Computed values

| Compound | Space group | Case | Functional | Remark | Result |
|---|---|---|---|---|---|
| Si₆Ta₂V | C222 | - | LAK | - | density of states within about 0.2 eV of the Fermi level 0.347 states/eV per atom |
| B2 CuPd | Pm3̄m | at 8 gigapascals | MS-B86bl | - | density of states within about 0.2 eV of the Fermi level 0.984 states/eV per atom; mean Fermi velocity 3.210 10⁵ m/s |
| Ta3Al5 | Pmmm | - | rev-vdW-DF2 | - | density of states within about 0.2 eV of the Fermi level 0.486 states/eV per atom |
| Al₂GaIn | P4/mmm | - | DFT (PBEsol) | doubtful | density of states within about 0.2 eV of the Fermi level 0.408 states/eV per atom; mean Fermi velocity 11.77 10⁵ m/s |
| cubic HfV2 | Fd-3m | on the lattice of TaV2 | DFT (r2SCAN) | - | density of states within about 0.2 eV of the Fermi level 1.881 states/eV per atom |
| GeSn | P3̄m1 | at 2 gigapascals | DFT (r2SCAN) | - | density of states within about 0.2 eV of the Fermi level 0.191 states/eV per atom; mean Fermi velocity 4.641 10⁵ m/s; Drude plasma energy (mean over directions) 2.301 eV; Drude plasma energy (in the basal plane) 2.573 eV; Drude plasma energy (along c) 1.627 eV; resistivity times mean free path, ρλ (mean over directions) 52.16 10⁻¹⁶ Ω m² |
| HfMgPtRh | I4̄m2 | - | vdW-DF3-opt1 | - | density of states within about 0.2 eV of the Fermi level 0.354 states/eV per atom; mean Fermi velocity 6.019 10⁵ m/s |
| MoN₃W₂ | R32 | - | DFT (LDA) | - | density of states within about 0.2 eV of the Fermi level 0.500 states/eV per atom |
| AsCu₃Se₂Te₂ | C2 | - | WC | - | density of states within about 0.2 eV of the Fermi level 0.357 states/eV per atom |
| In₂SbSe | P4/mmm | - | hybrid DFT (HSE06) | - | density of states within about 0.2 eV of the Fermi level 0.295 states/eV per atom; shear modulus (Hill average) 28.26 GPa; Young's modulus (Hill average) 72.87 GPa; elastic constant C11 95.64 GPa; elastic constant C12 53.49 GPa; elastic constant C13 32.70 GPa |
| ZnAsP | Cm | - | DFT (r2SCAN) | - | density of states within about 0.2 eV of the Fermi level 0.325 states/eV per atom; mean Fermi velocity 8.776 10⁵ m/s |
| CrMnNb₂ | Fm3̄m | at the lattice parameters of Nb₂CrRu | DFT (r2SCAN) | - | density of states within about 0.2 eV of the Fermi level 0.554 states/eV per atom; spin polarisation near the Fermi level -63.17 %; largest spin moment on one atom 1.057 μB |
| WFe3Si2 | P4/mmm | +0.75% uniaxial strain along [100] | WC | - | density of states within about 0.2 eV of the Fermi level 0.533 states/eV per atom |
| Cu₂LaSb₂Zr | P3̄m1 | - | DFT (r2SCAN) | doubtful: the average over energy may be far from the value at the Fermi level itself, and can even change the other way | density of states within about 0.2 eV of the Fermi level 0.413 states/eV per atom |
| Pd4S | P-421c | - | r2SCAN+SOC | - | density of states within about 0.2 eV of the Fermi level 0.506 states/eV per atom |
| CuS₃Sn | R3̄ | -2.25% [0001] uniaxial strain | optB88-vdW | - | density of states within about 0.2 eV of the Fermi level 0.758 states/eV per atom |